{"compound": "CsAgSiCl6", "space_group": "P-421m, no. 113", "method": "r2SCAN+rVV10", "mass density [g/cm^3]": 3.12, "energy above the convex hull of competing phases [meV/atom]": 18, "E_coh [eV per atom]": 3.34}
{"compound": "OsInGa2", "space_group": "Pmn21", "method": "DFT (r2SCAN)", "mass density [g/cm^3]": 9.48, "E_coh [eV per atom]": 4.26}
{"compound": "NaB2F7", "space_group": "P21, no. 4", "method": "DFT-PBE", "mass density [g/cm^3]": 1.78, "energy above the convex hull of competing phases [meV/atom]": -3, "E_coh [eV per atom]": 5.07}
{"compound": "rubidium silver telluride (Rb3AgTe2)", "space_group": "Ibam, no. 72", "method": "DFT-PBE", "mass density [g/cm^3]": 3.46, "E_coh [eV per atom]": 2.39}
{"compound": "strontium copper iron oxide (Sr2CuFeO6)", "space_group": "Fm-3m, no. 225", "method": "r2SCAN+rVV10", "mass density [g/cm^3]": 5.89, "E_coh [eV per atom]": 4.99, "electronic DOS g(EF) [per eV per atom]": 0.381}
{"compound": "terbium palladium germanide (TbPdGe2)", "space_group": "Immm, no. 71", "method": "DFT (r2SCAN)", "mass density [g/cm^3]": 8.82, "energy above the convex hull of competing phases [meV/atom]": -2, "electronic DOS g(EF) [per eV per atom]": 0.33}
{"compound": "B2 thorium monoantimonide", "method": "DFT-PBE", "mass density [g/cm^3]": 10.21, "energy above the convex hull of competing phases [meV/atom]": 95, "E_coh [eV per atom]": 5.30, "electronic DOS g(EF) [per eV per atom]": 1.11}
{"compound": "Cu2S", "space_group": "Fm-3m", "method": "DFT (r2SCAN)", "mass density [g/cm^3]": 6.26, "energy above the convex hull of competing phases [meV/atom]": 97, "E_coh [eV per atom]": 3.71, "electronic DOS g(EF) [per eV per atom]": 0.01, "experiment": "density 5.6 g/cm³ (β, cubic CaF2 type); Cu2S (phase not stated): cohesive energy 3.55 eV per atom (heats of formation)"}